Calculated properties

S2 Sn1 in P-3m1 (1T, (0001)[-1100] shear, other stresses relaxed) was studied in r2SCAN+rVV10 (remark: not checked against measurements; the indices depend on the axes' setting, which may be turned 180° about c from the usual one), where its engineering shear strain γm corresponding to the stress maximum equals 12.2 %.
Cl1 Na1 in Fm-3m (shear plane (111), shear direction [11-2], remaining stresses zero) was studied in PBEsol (remark: not checked against measurements; in r2SCAN an instability sets in before the peak), where its engineering shear strain γm corresponding to the stress maximum equals 42 %.
Ru in P63/mmc (in shear on (0001) along [2-1-10], other stresses relaxed) was studied in RPBE (remark: not checked against measurements; in r2SCAN an instability sets in before the peak), where its engineering shear strain γm corresponding to the stress maximum equals 15.8 %.
Pd1 Si1 in Pnma (MnP-type cell with c > a > b, [010] shear loading on (101), otherwise stress-free) was studied in RPBE (remark: not checked against measurements), where its engineering shear strain γm corresponding to the stress maximum equals 14.9 %.
Within PBEsol, Mo3Si in Pm-3n (Cr3Si-type structure, in shear on (001) along [010], other stresses relaxed) (remark: not checked against measurements; in r2SCAN an instability sets in before the peak) is found to have an engineering shear strain γm corresponding to the stress maximum of 35 %.
Ni2 Si1 in Pnma (Co2Si-type cell with c > a > b, [100] shear loading on (010), otherwise stress-free) was studied in RPBE (remark: not checked against measurements), where its engineering shear strain γm corresponding to the stress maximum equals 17.5 %.
Si2 Ta1 in P6_222 (C40, [-12-10](0001) shear, all other σij = 0) was studied in r2SCAN (remark: not checked against measurements), where its engineering shear strain γm corresponding to the stress maximum equals 20.5 %.
Within PBEsol, O3 Y2 in Ia-3 (C-type structure, [100] shear on the (011) plane, all other stress components zero) (remark: not checked against measurements; earlier instabilities weren't tested) is found to have an engineering shear strain γm corresponding to the stress maximum of 22.8 %.
Within PBEsol, W in Pm-3n (A15 structure, in shear on (001) along [010], other stresses relaxed) (remark: not checked against measurements) is found to have an engineering shear strain γm corresponding to the stress maximum of 35 %.
As1 In1 in F-43m (shear plane (001), shear direction [110], remaining stresses zero) was studied in RPBE (remark: not checked against measurements), where its engineering shear strain γm corresponding to the stress maximum equals 30 %.
Ni in Fm-3m (in shear on (111) along [1-10], other stresses relaxed) was studied in RPBE (remark: not checked against measurements), where its engineering shear strain γm corresponding to the stress maximum equals 14 %.
Ag in Fm-3m (in shear on (111) along [-1-12], other stresses relaxed) was studied in RPBE (remark: not checked against measurements; in r2SCAN an instability sets in before the peak), where its engineering shear strain γm corresponding to the stress maximum equals 24.5 %.
Al1 C1 Ti2 in P6_3/mmc (MAX phase, (10-10)[-12-10] shear, other stresses relaxed) was studied in r2SCAN (remark: not checked against measurements), where its engineering shear strain γm corresponding to the stress maximum equals 21 %.
Be1 Cu1 in Pm-3m (shear plane (110), shear direction [001], remaining stresses zero) was studied in r2SCAN (remark: not checked against measurements; in r2SCAN an instability sets in before the peak), where its engineering shear strain γm corresponding to the stress maximum equals 24.5 %.
Within r2SCAN, C1 W1 in P-6m2 (WC prototype, fully relaxed shear in the (11-20)[0001] slip system) (remark: not checked against measurements) is found to have an engineering shear strain γm corresponding to the stress maximum of 21 %.
Re in P6_3/mmc (shear plane (0001), shear direction [2-1-10], remaining stresses zero) was studied in RPBE (remark: not checked against measurements; in r2SCAN the structure is unstable, or nearly so, even before it's strained; earlier instabilities weren't tested), where its engineering shear strain γm corresponding to the stress maximum equals 14 %.
O2 Si1 in P4_12_12 (α-cristobalite type, shear plane (010), shear direction [100], other stresses relaxed to zero) was studied in PBEsol (remark: not checked against measurements; in r2SCAN an instability sets in before the peak), where its engineering shear strain γm corresponding to the stress maximum equals 56 %.